Simulation summary

formula, space group, case, method, remark, result
InBr, Cmcm, "(010) surface, 12.1 Å film", DFT (PBEsol), -, electron affinity 3.23 eV
Ir, -, "neutral Ir self-interstitial (Ir_{i}), vs. pure elements, 27 atoms/cell", GFN1-xTB (tight binding), -, formation energy 4.92 eV
ordered In0.5Ga0.5Se, #160, "substitutional Pb on the Ga site (PbGa), 25% Pb-doped, at a (0001) biaxial strain of +2% (ordered structure's axes)", PBE+D3(BJ), -, lattice constant a 3.971 Å; c 24.48 Å; mean distance between the dopant and its 4 nearest neighbours 2.844 Å; relative variation of the volume per atom 2.048 %
CuBi2, #140, "(101) surface, thickness t = 11.0 Å", SevenNet-l3i5 (machine-learned potential), -, γ_surf 0.29 J m-2
Sn2GeSiO8, C2, -, HSE06@PBE, -, calculated largest gap near EF 4.471 eV; calculated energy separation between the highest filled and lowest empty states 4.471 eV
NaAs, #19, -, DFT (PBEsol), -, lattice constant a 5.921 Å; unit-cell parameter b 6.188 Å; c 10.47 Å; calculated density 3.391 g/cm3; mean NN distance 2.706 Å; shortest interatomic distance 2.464 Å
CSi3, #156, "neutral C vacancy (VC), supercell size: 36 atoms", LAK, -, density of electronic states g(E) within roughly 0.4 eV on either side of the Fermi level 0.112 states/eV per atom
Al3BAs4, R3m, "(11-20) surface, 9.6 Å film", DFT-LDA, -, ionization energy 5.20 eV
MoWTe4, -, sheet, DFT-LDA, -, electron affinity 3.84 eV
ordered GeS0.5Te0.5, #8, "(010) surface, thickness t = 12.1 Å", DFT (PBE), -, γ_surf 0.22 J m-2
WMoSi4, Cmmm, "(100) surface, 9.0 Å film", r2SCAN meta-GGA, -, workfunction 4.25 eV
ordered In0.75Ga0.25Se, #156, "substitutional Te on the Se site (TeSe) (site 4 of 4), substitution level 1/16", r2SCAN+D3(BJ), doubtful: it includes the strain energy of another functional's geometry, energy of substitution 0.61 eV
HgAl2S4, I41/amd, "Tl substituting for Hg, 1 in 4", HSE06 hybrid DFT, -, calculated energy separation between the highest filled and lowest empty states 0.000 eV
MgS2, #166, "(11-20) surface, thickness t = 3.9 Å", vdW-DF-cx, -, ionization energy 5.57 eV
ordered HfS0.75Se1.25, #8, "two-dimensional (2D) nanosheet, number of layers: 2", PBE+D3(BJ), -, ionization energy 5.61 eV
Pt3Se4S2, #146, "two-dimensional (2D) nanosheet, 1 ML", r2SCAN+D3(BJ)-ATM, -, calculated Eg 1.76 eV
TiRuO4, #113, -, r2SCAN+SOC, -, density of electronic states g(E) within roughly 0.4 eV on either side of the Fermi level 0.479 states/eV per atom
SbSeI, #62, "substitutional Te on the I site (TeI), substitution level 1/8", PBE+D3(BJ), -, lattice constant a 8.624 Å; unit-cell parameter b 4.106 Å; c 10.31 Å; mean distance between the dopant and its 2 nearest neighbours 3.018 Å; relative variation of the volume per atom -0.907 %
HfZrO4, Cmmm, "(010) surface, 10.4 Å film", DFT (PBE), -, calculated Eg 2.84 eV
AlSb, #156, "neutral Sb vacancy (VSb), -0.75% biaxial strain in the (0001) plane, 36-atom supercell", r2SCAN meta-GGA, doubtful, M_tot per cell 0.500 μ_B; max. atomic spin moment ms 0.031 μ_B
LiAsSe2, #12, "(110) surface, thickness t = 16.2 Å", HSE06@PBE, -, ionization energy 5.25 eV
Si2CGe, #31, "(100) surface, thickness t = 10.1 Å", DFT (PBEsol), -, γ_surf 1.06 J m-2
alpha-CdSO4, -, "substitutional P on the O site (PO) (site 3 of 3), substitution level 1/16", DFT (PBEsol), -, M_tot per cell 1 μ_B; max. atomic spin moment ms 0.325 μ_B
Ga6PNAs4, #8, -, GFN1-xTB (tight binding), -, B0 63 GPa